Calculated properties

Task: estimate the r2SCAN+rVV10 result for Na3AsSe3 [P213].
Answer: energy of formation -0.9 eV per atom

Q: What does DFT (r2SCAN) give for BaZn2P2 [I4/mmm]?
A: The energy of formation is -0.8 eV per atom.

Q: What does r2SCAN+rVV10 give for GdAu15Se16 [P2/m]?
A: The energy of formation is -0.2 eV per atom.

Q: What does DFT (r2SCAN) give for Ba4As2Se [I-42d]?
A: The energy of formation is -1.7 eV per atom.

Q: What does DFT (r2SCAN) give for YZr5GeN2Te [Pmmn]?
A: The energy of formation is -1.2 eV per atom.

Task: estimate the DFT (r2SCAN) result for RbB4CN3 [P-62m].
Answer: energy of formation -1.0 eV per atom

Q: What does r2SCAN+rVV10 give for KNb7Bi2 [P4/nmm]?
A: The energy of formation is -0.1 eV per atom.

Q: What does DFT (r2SCAN) give for Ba5Ru8O24(O2)2 [C2/m]?
A: The energy of formation is -1.6 eV per atom.